| compound | functional | remark | result |
|---|---|---|---|
| Σ43 (335)[1-10] symmetric tilt grain boundary in fcc Al | DFT-PBEsol | the same calculation in r2SCAN missed its lab check | grain boundary energy 0.465 J/m² |
| (321) twin boundary in rutile TiO2 | DFT-PBEsol | not checked against measurements; may depend on the cell's size; a lower structure may exist; the boundary is a wide layer | grain boundary energy 0.667 J/m² |
| Σ83 (735)[11-2] symmetric tilt grain boundary in rock-salt TiN | DFT-PBEsol | not checked against measurements | grain boundary energy 2.641 J/m² |
| (30-32)[1-210] symmetric tilt grain boundary in AlB2-type TiB2 | RPBE | not checked against measurements | grain boundary energy 2.546 J/m² |
| Σ31 (51-60)[0001] symmetric tilt grain boundary in hcp Ru | DFT-r2SCAN | this method missed its lab check; a lower structure may exist | grain boundary energy 1.982 J/m²; excess volume per area 0.29 Å |
| asymmetric 54.0° grain boundary (-2 -11 8)/(-4 -1 2) (Σ63) in fcc Rh | DFT-r2SCAN | not checked against measurements | grain boundary energy 1.62 J/m² |
| bcc W Σ57 (445)[1-10] symmetric tilt grain boundary | DFT-r2SCAN | this method missed its lab check | grain boundary energy 2.698 J/m²; excess volume per area 0.31 Å |
| Σ21 (4-21)[11-2] symmetric tilt grain boundary in fluorite NiSi2 | RPBE | not checked against measurements | grain boundary energy 0.891 J/m² |
| the asymmetric 50.1° grain boundary (2 -3 0)/(-2 8 -7) (Σ39) in fcc Cu | RPBE | not checked against measurements; a lower structure may exist | grain boundary energy 0.77 J/m² |
| Σ3 (110) twist grain boundary in rock-salt HfN | DFT-r2SCAN | not checked against measurements | grain boundary energy 1.790 J/m²; excess volume per area 0.95 Å |
| the (101)[010] symmetric tilt grain boundary in β-Sn | DFT-PBEsol | the same calculation in r2SCAN missed its lab check; sensitive to the k-points | grain boundary energy 0.154 J/m² |
| Σ3 (112)[1-10] symmetric tilt grain boundary in diamond-cubic Si | RPA | not checked against measurements; a coarse k-mesh; a lower structure may exist | grain boundary energy 0.492 J/m² |
| Σ39 (752)[-111] symmetric tilt grain boundary in bcc Nb | DFT-r2SCAN | this method missed its lab check | grain boundary energy 1.095 J/m²; excess volume per area 0.11 Å |
| the (10-15) twin boundary in WC-type TaN | DFT-r2SCAN | not checked against measurements | grain boundary energy 2.549 J/m²; excess volume per area 0.28 Å |
| (11-22) symmetric tilt boundary about the [1-100] axis in hexagonal close-packed Hf | DFT-PBEsol | the same calculation in r2SCAN missed its lab check; the boundary is a wide layer | grain boundary energy 0.379 J/m² |
| Σ3 (11-1)_1/(-1-15)_2 ATGB (rotation axis [1-10]) in diamond-cubic C | RPA | not checked against measurements; a coarse k-mesh; a lower structure may exist; the boundary was relaxed in a higher electronic state | grain boundary energy 3.615 J/m² |